formula, symmetry, theory, result
InGa3Sb2As2, Amm2, HSE06, "calculated minimum direct band gap 0.185 eV; polycrystalline shear modulus in the Voigt-Reuss-Hill approximation 35.14 GPa; isotropic Young's modulus in the Voigt–Reuss–Hill (VRH) scheme 87.52 GPa; polycrystalline Poisson's ratio ν (Hill average) 0.245; theoretical Vickers hardness (Hv, empirical model) 5.306 GPa; speed of sound (longitudinal, polycrystalline) 4.369 km/s"
RbZnP, P63/mmc, r2SCANh, calculated minimum direct band gap 1.594 eV